Simulation summary

triclinic Pt₅S₄Se₃Te₃ (P1, no. 1) | DFT-r2SCAN | density of states within about 0.4 eV of the Fermi level: 0.225 states/eV per atom
orthorhombic Ca₃MgS₃O (Amm2, no. 38) | DFT-PBEsol | mean electron mass: 0.49 electron masses
orthorhombic Cd₂HgSe₂Te (Imm2, no. 44) | HSE12+SOC | calculated band gap: 0.77 eV
monoclinic HfMoSn₂Se₈ (C2/m, no. 12), 2D form, N = 2 layers | DFT-HSE06 (remark: not the ground state) | net moment: 0.16 μB per atom
tetragonal Hf₂MoSi₂ (P4/mbm, no. 127) | DFT-r2SCAN | lattice constant a: 6.651 Å | lattice constant c: 3.744 Å | density: 10.21 g/cm³ | mean distance to the nearest neighbour: 2.538 Å | shortest distance between two atoms: 2.395 Å
monoclinic InGa₃Al₂Sb₆ (C2, no. 5), neutral Sb-on-Ga antisite defect (site 1 of 3), 36-site supercell | r2SCANh | calculated widest gap near the Fermi level: 0.235 eV | calculated gap between filled and empty levels: 0.235 eV
CuNiZn2Si (P2/m) | DFT-HSE06 | calculated band gap: 0.00 eV
orthorhombic ScHfZr₆ (Amm2, no. 38), vanadium incorporated on the Hf sublattice, 1 of 4 replaced | DFT-r2SCAN | density of states within about 0.4 eV of the Fermi level: 0.934 states/eV per atom
monoclinic LiCaGaN₂ (P2₁/c, no. 14), Co incorporated on the Li sublattice, Co doping level: 25% | r2SCAN+rVV10 | calculated widest gap near the Fermi level: 0.941 eV | calculated gap between filled and empty levels: 0.941 eV
PdGeSe4 (P2/m), sheet, 1 layer | HSE06+D3(BJ) | calculated band gap: 0.99 eV
monoclinic gadolinium(III) oxide (C2/m, no. 12), Sc incorporated on the Gd sublattice (site 1 of 3), 1 of 12 replaced | DFT-r2SCAN (remark: doubtful: it includes the strain energy of another functional's geometry) | substitution energy: 0.32 eV
Ca3Zn9InGa2 (Fmm2) | SevenNet-0 (machine-learned potential) | transverse speed of sound in a polycrystal: 1.351 km/s | elastic Debye temperature: 168.0 K
(100)-oriented tetragonal Ba₂MgS₂I₂ surface (I4/mmm, no. 139), film thickness 12.4 Å | WC (remark: doubtful: it includes the strain energy of another functional's geometry) | surface energy: 0.52 J/m²
tetragonal Hf₂ZrNi (P4/mmm, no. 123) | mBEEF | density of states within about 0.2 eV of the Fermi level: 0.871 states/eV per atom | mean Fermi velocity: 3.107 10⁵ m/s
monoclinic IrCo₂ (C2/m, no. 12) | SevenNet-l3i5 (machine-learned potential) (remark: without LO-TO splitting) | top optical phonon: 301 cm⁻¹
tetragonal Ta₃WMo₂ (P4/mmm, no. 123) | EAM (force field) | elastic constant C44: 105.3 GPa | Poisson's ratio (Hill average): 0.320 | longitudinal speed of sound in a polycrystal: 4.785 km/s | transverse speed of sound in a polycrystal: 2.461 km/s | elastic Debye temperature: 320.7 K
orthorhombic MgLa₂Cu₄Si₃ (C222, no. 21), Zn incorporated on the Si sublattice (5-fold site), 1 of 9 replaced | DFT-r2SCAN | substitution energy: 1.01 eV
tetragonal HfIn₂ (P4/mmm, no. 123), neutral native Hf interstitial, 24-site supercell | DFT-HSE06 | density of states within about 0.4 eV of the Fermi level: 0.518 states/eV per atom
Ga5AlSb6 (Pm), Te substituting for Sb (site 5 of 6), 1 in 12 | DFT-HSE06 | calculated widest gap near the Fermi level: 0.530 eV | calculated gap between filled and empty levels: 0.000 eV
(110)-oriented tetragonal CdSn₄Te₅ surface (I4, no. 79), film thickness 7.0 Å | DFT-HSE06 | ionization potential: 4.56 eV
(110)-oriented orthorhombic SrNiIn₄ surface (Cmcm, no. 63), film thickness 8.6 Å | DFT-PBEsol | work function: 3.45 eV
(112̄0)-oriented rhombohedral KZrTe₂ surface (R3m, no. 160), film thickness 6.1 Å | DFT-HSE06 (remark: doubtful: it includes the strain energy of another functional's geometry) | surface energy: 0.25 J/m²
monoclinic Sr₂SiF₈ (C2/m, no. 12) | PET-MAD-S 1.6 (machine-learned potential) (remark: without LO-TO splitting) | top optical phonon: 807 cm⁻¹
orthorhombic Zr₃Pt₄Si₄ (Immm, no. 71), neutral Si-on-Zr antisite defect (13-fold site), 33-site supercell | DFT-r2SCAN | density of states within about 0.4 eV of the Fermi level: 0.339 states/eV per atom